{"formula": "TaPt", "sg": "Cmcm", "xc": "DFT-PBEsol", "density of states within about 0.2 eV of the Fermi level [states/eV per atom]": 0.913, "mean Fermi velocity [10⁵ m/s]": 3.310, "shear modulus (Hill average) [GPa]": 61.09, "Young's modulus (Hill average) [GPa]": 169.9, "Drude plasma energy (mean over directions) [eV]": 4.783, "resistivity times mean free path, ρλ (mean over directions) [10⁻¹⁶ Ω m²]": 8.796}
{"formula": "Ti3Mo5", "sg": "Cmmm", "xc": "DFT (r2SCAN)", "density of states within about 0.2 eV of the Fermi level [states/eV per atom]": 1.236}